Computed values

clean Mo(110), intact adsorbed Si(OEt)4, surface concentration Γ = 0.89 nm⁻² by r2SCAN on r2SCAN+rVV10 geometries (remark: partly dissociated, with a bond stretched by over 18%) => work function after adsorption 3.24 eV
rupture of the Si–O linkage of Si(OH)₂F-OSi(OH)₃ (a molecular model of SiO₂) in water on attack by HO₂⁻ (whose O–O linkage stays intact), microsolvated by 3 extra waters, 1 mol/L etchant, associative route by ωB97M-V/SMD//B3LYP-D4 (remark: this method missed its lab check) => electronic energy of the pre-reaction complex with respect to the separated reactants -118.4 kJ/mol, electronic energy of the first saddle point (Si–O bond formation) measured from the separated reactants -87.2 kJ/mol, electronic energy of the intermediate (IM, adduct) relative to the separated-reactant asymptote -119.7 kJ/mol, electronic energy ΔE of the second TS (rupture of the Si–O bond) measured from the separated reactants -58.1 kJ/mol, ΔEel(separated reactants → product complex) -106.6 kJ/mol
O* on Si-terminated TaSi₂(10-12), oxygen overlayer of 4.9 atoms/nm² (5 per cell), most loosely bound atom at its most stable binding site, others left adsorbed by rev-vdW-DF2 => largest O-induced displacement of a host atom (all O atoms in the cell combined) 0.89 Å, energy needed to deform the host lattice to accommodate all O atoms in the cell 2.54 eV
gas-phase dissociative ionization e⁻ + CF3COMe → CF3 + CH3CO⁺ + 2 e⁻, parent molecule: 1,1,1-trifluoroacetone by r2SCAN-D4//ωB97X-D3(BJ) => minimum energy thermochemically required for the reaction at 0 K 10.38 eV
WOBr₃ adsorbed on the W(110) surface by optB88-vdW//rev-vdW-DF2 (remark: the same calculation in rev-vdW-DF2 missed its lab check; a bond is so stretched that an adsorbate may be little more than its pieces; some starts fell apart, so it may be short-lived) => binding energy to the surface (negative if bound) -5.20 eV, formation energy referenced to solid W and gas-phase HBr, H₂O and H₂ -5.99 eV
amorphous InGaZnO₄ quenched at 270 K/ps, Zn atom (bonded to 5 O; 2.40 Å from the defect) at interstitial H (charge -1; as a hydroxyl; nearest metals Zn at 2.4 Å, Ga at 2.4 Å, Ga at 2.8 Å, Ga at 3.4 Å and Ga at 3.6 Å) by LAK on r2SCAN geometries (remark: such values missed their lab check; a learned potential made the glass; metals trap two of the electrons, and in HSE06 such forms are almost never as stable as charge +1; includes a lasting rearrangement of the glass) => QCC C_Q for Zn-67 8.1 MHz
(10-10) Ti₅Si₃ surface in P6₃/mcm, no. 193, outer planes as cut: Ti2/Ti2/Ti2Si2/Ti2 at depths of 0.0/0.5/2.2/3.8 Å by rev-vdW-DF2 (remark: not checked against measurements) => WF 4.04 eV [measured: Ti5Si3 (P63/mcm): work function = 3.71 eV]
TiSi₂ in Fddd, no. 70, substitutional Ga impurity at the Si site (Ga_Si), cell axes in order of increasing length a, b, c by RPBE (remark: not checked against measurements) => E_f − E_f,min for Ga sites, Ti-rich limit bounded by zero native defect formation energy 0.00 eV, E_f − E_f,min for Ga sites, Si-rich limit bounded by zero native defect formation energy 1.07 eV, formation energy relative to the most stable Ga site, at the midpoint of the chemical potential range 0.00 eV
Hf₀.₅Zr₀.₅O₂:B (Pca2₁, 6.25% cation-site substitution, 1.56% of O sites vacant for charge balance), stress-free, one Hf₁₅Zr₁₅B₂O₆₃ SQS, monodomain, 1 = long axis, 3 = polarization direction with fluorite as the nonpolar reference by HSE (remark: not checked against measurements) => second-order elastic constant C11 309 GPa, second-order elastic constant C22 365 GPa, second-order elastic constant C33 380 GPa, second-order elastic constant C23 118 GPa, second-order elastic constant C13 95 GPa, second-order elastic constant C12 110 GPa
alpha-quartz SiO₂, As–B defect pair (As_Si–B_Si), charge +1, spin 1/2, about C1 symmetry, nucleus: O with 2 Si at 1.61 to 1.63 Å, 2.63 Å from the atom with the most spin by r2SCAN on HSE06 geometries (remark: HSE06, which gave the structure, may spread the hole too far; in a test radical the isotropic part was over 25% off the all-electron value) => isotropic ¹⁷O hyperfine constant A_iso -11.6 MHz, axial component of the ¹⁷O hyperfine tensor, (A∥ − A_iso)/2 -8.33 MHz
3C-SiC in F-43m, Ba on Si's site by HSE => full width at half maximum of the emission band at 300 K for electron capture at charge +2 0.44 eV
the gas-phase silylation Ru(C2H5)Cp(CO)2 + SiHCl3 → Ru(SiCl3)Cp(CO)2 + C2H6 by PBE0-D3(BJ)//ωB97X-D3(BJ) (remark: not checked against measurements) => enthalpy of reaction at 298 K -167.7 kJ/mol
AlN in P6₃mc, no. 186, periodically ordered alloy containing 1 Ga_Al per 4 Al lattice sites, wurtzite phase, neutral P3m1 Al₃GaN₄ cell with complete (0001) layers of Ga, sheared on the (10-10) plane in the [-12-10] direction, remaining stresses relaxed to zero by r²SCAN => shear-induced dilatation at 21% shear strain -1.8 %, shear-induced dilatation at 24.5% shear strain -2.7 %, shear-induced dilatation at 26.2% shear strain -3.2 %, shear-induced dilatation at 28% shear strain -3.9 %
amorphous InGaZnO_x (In/Ga/Zn molar ratio 2/1/1), In atom (bonded to 5 O at 2.05 to 2.21 Å), melt-quench model no. 3, without defects by r²SCAN (remark: such values missed their lab check, which had only other elements; a learned potential made the glass) => nuclear quadrupole interaction constant C_Q(¹¹⁵In) 292 MHz, EFG tensor asymmetry 0.76
free pair of neutral niobium and gold atoms, zero of energy at infinitely separated atoms, lowest electronic state obtained by scalar-relativistic MP2 (remark: not checked against measurements) => pair potential V(r) at r = 2.2 Å -2.267 eV
Si(CH₃)(OC(CH₃)(CHC(CH₃)(O)))/Co(0001) by rev-vdW-DF2 (remark: this method missed its lab check) => E_f (vs. CH₄(g), SiH₄(g), H₂O(g), H₂(g)) 2.91 eV